Simulation summary

TiAgAl2 in P4mm, neutral V_Al (next to 4 Ag and 8 Al), simulation box of 32 atoms; r2SCAN+D3(BJ)-ATM; density of electronic states g(E) within roughly 0.4 eV on either side of the Fermi level 0.520 states/eV per atom
Be12Au in I4/mmm, neutral V_Be (site 2 of 3), simulation box of 52 atoms; DFT-HSE06; density of electronic states g(E) within roughly 0.4 eV on either side of the Fermi level 0.175 states/eV per atom
RuRh5Al6 in Immm, Ge substituting for Al (next to 6 Rh and 2 Ru), 1 in 12; HISS (remark: doubtful); density of electronic states g(E) within roughly 0.4 eV on either side of the Fermi level 0.140 states/eV per atom
Zr3CoSi3 in C2/m, Ta_Zr (7-fold site), 1-in-18 replacement; DFT-HSE06; density of electronic states g(E) within roughly 0.4 eV on either side of the Fermi level 0.374 states/eV per atom
TaCo4Ag in F-43m, neutral V_Ag, simulation box of 24 atoms; optB86b-vdW; density of electronic states g(E) within roughly 0.4 eV on either side of the Fermi level 1.363 states/eV per atom; spin polarisation in the vicinity of the Fermi level -47.33 %; net μ_spin per cell 13.72 μ_B; max. atomic spin moment m_s 1.013 μ_B
Ti5Sn3 in P6_3/mcm, Al_Sn, 1-in-12 replacement; HSEsol; density of electronic states g(E) within roughly 0.4 eV on either side of the Fermi level 0.489 states/eV per atom
La2RhPdGe4 in Pm; DFT-PBEsol; density of electronic states g(E) within roughly 0.4 eV on either side of the Fermi level 0.474 states/eV per atom
Co4NiAl3 in Cmmm; DFT-r2SCAN; density of electronic states g(E) within roughly 0.4 eV on either side of the Fermi level 0.495 states/eV per atom; spin polarisation in the vicinity of the Fermi level -1.23 %; max. atomic spin moment m_s 0.793 μ_B
PdNi3Ga3Al in R3; MS1; density of electronic states g(E) within roughly 0.4 eV on either side of the Fermi level 0.356 states/eV per atom
Rh2In5 in C2/m, neutral In vacancy (12-fold site), 28-atom cell; DFT-PBEsol; density of electronic states g(E) within roughly 0.4 eV on either side of the Fermi level 0.321 states/eV per atom
Hf3Mn2Ag in P4/mmm; SCAN; density of electronic states g(E) within roughly 0.4 eV on either side of the Fermi level 0.594 states/eV per atom
GdFeO3-type BiMnO3; r2SCAN+rVV10; density of electronic states g(E) within roughly 0.4 eV on either side of the Fermi level 0.136 states/eV per atom; spin polarisation in the vicinity of the Fermi level 100 %; max. atomic spin moment m_s 3.593 μ_B [measured: BiMnO3 (monoclinic perovskite, C2): ordered moment 3.2 μB (for Mn, 20 K, neutron powder diffraction)]
Ca2Cu3Al in P63/mmc; DFT-HSE06; density of electronic states g(E) within roughly 0.4 eV on either side of the Fermi level 0.375 states/eV per atom
MgTi5Ni6 in C2/m; DFT (LDA); density of electronic states g(E) within roughly 0.4 eV on either side of the Fermi level 1.090 states/eV per atom
Sr3MnN3 in P63/m; vdW-DF; density of electronic states g(E) within roughly 0.4 eV on either side of the Fermi level 0.446 states/eV per atom; spin polarisation in the vicinity of the Fermi level 60.31 %; max. atomic spin moment m_s 0.990 μ_B
Na2Fe2OSe2 in I4/mmm, neutral Fe interstitial, 35-atom cell; DFT-PBEsol; density of electronic states g(E) within roughly 0.4 eV on either side of the Fermi level 0.629 states/eV per atom; spin polarisation in the vicinity of the Fermi level -59.42 %; net μ_spin per cell 41.52 μ_B; max. atomic spin moment m_s 3.203 μ_B
Nb2Co2Cu in P4/mbm; DFT-r2SCAN; density of electronic states g(E) within roughly 0.4 eV on either side of the Fermi level 0.791 states/eV per atom; VRH shear modulus G 68.24 GPa; VRH Young's modulus 184.2 GPa; elastic stiffness constant C11 260.7 GPa; elastic stiffness constant C12 156.4 GPa; elastic stiffness constant C13 182.1 GPa
Re4Al11 in P-1, Ge_Al (site 2 of 6), 4.55% Ge-doped; DFT-PBEsol; density of electronic states g(E) within roughly 0.4 eV on either side of the Fermi level 0.200 states/eV per atom
Ti5CuAl4 in P4/mmm, neutral Al vacancy (site 1 of 2), 40-atom cell; DFT-PBEsol; density of electronic states g(E) within roughly 0.4 eV on either side of the Fermi level 0.929 states/eV per atom
Nb5Mn in P4/mmm, neutral Mn vacancy, 24-atom cell; r2SCAN+SOC; density of electronic states g(E) within roughly 0.4 eV on either side of the Fermi level 1.048 states/eV per atom
Mn4NiAuN2 in P-6m2, Co_Ni, 1-in-4 replacement; DFT-PBEsol; density of electronic states g(E) within roughly 0.4 eV on either side of the Fermi level 0.687 states/eV per atom; spin polarisation in the vicinity of the Fermi level -21.18 %; net μ_spin per cell 41 μ_B; max. atomic spin moment m_s 2.232 μ_B
SnSi2Ge3C2 in Pmm2; DFT-HSE06; density of electronic states g(E) within roughly 0.4 eV on either side of the Fermi level 0.220 states/eV per atom
Ba3PtPd4Au4 in P2; DFT-PBEsol; density of electronic states g(E) within roughly 0.4 eV on either side of the Fermi level 0.319 states/eV per atom
BaMn2Sn2 in I4/mmm, neutral He_i, simulation box of 25 atoms; DFT-r2SCAN; density of electronic states g(E) within roughly 0.4 eV on either side of the Fermi level 0.276 states/eV per atom; net μ_spin per cell 0.000 μ_B; max. atomic spin moment m_s 4.252 μ_B